First-principles data

| Formula | Symmetry | System | Theory | Result |
|---|---|---|---|---|
| Ca1 Pd2 Sc2 | P4/mbm, tetragonal | neutral H_i defect, simulation box of 30 atoms | r2SCAN | N(E) within ~0.4 eV of EF 0.748 states/eV per atom |
| Ca1 Cu1 Mg1 | P4/nmm, tetragonal | Au_Cu defect, doped with 25% gold | HSE06 | N(E) within ~0.4 eV of EF 0.451 states/eV per atom |
| YMgZn11 | P1 | close pair | vdW-DF | N(E) within ~0.4 eV of EF 0.243 states/eV per atom |
| F1 Pb3 Sr5 | Fmmm, orthorhombic | Sb_Pb defect (9-fold site), substitution level 1/12 | r²SCAN+SOC | N(E) within ~0.4 eV of EF 0.430 states/eV per atom |
| Hf1 Mg2 N2 P2 Ti1 | P-1, triclinic | - | r2SCAN | N(E) within ~0.4 eV of EF 0.087 states/eV per atom; energy relative to the composition-weighted average of Mg2HfTiN4 and Mg2HfTiP4 in their P-1 forms 431.5 meV atom⁻¹ |
| B1 Te4 Zr4 | C2/m, monoclinic | - | PBEsol | N(E) within ~0.4 eV of EF 0.372 states/eV per atom |
| Rh4SiP | R-3m | C substituting for P, 1 in 4 | HSE06 | N(E) within ~0.4 eV of EF 0.344 states/eV per atom |
| Al1 Co3 Nb1 Ni3 | Amm2, orthorhombic | Sn_Al defect, substitution level 1/4 | mBEEF | N(E) within ~0.4 eV of EF 0.633 states/eV per atom; spin polarisation near the Fermi level -33.10 %; total spin moment ms of the cell 15.29 μB; maximum spin magnetic moment on a single atom 1.413 μB |
| Ta3Mo13 | Amm2 | - | HSE06 | N(E) within ~0.4 eV of EF 0.396 states/eV per atom |
| Rh3Se8 | R-3 | - | vdW-DF-cx | N(E) within ~0.4 eV of EF 0.320 states/eV per atom |
| Sb3 Se2 Te2 | C2/m, monoclinic | - | revTPSS | N(E) within ~0.4 eV of EF 0.370 states/eV per atom |
| Cu3 Mn1 Te4 | P-43m, cubic | neutral V_Cu defect, simulation box of 32 atoms | PBEsol | N(E) within ~0.4 eV of EF 0.549 states/eV per atom; spin polarisation near the Fermi level 35.06 %; total spin moment ms of the cell 7.378 μB; maximum spin magnetic moment on a single atom 2.907 μB |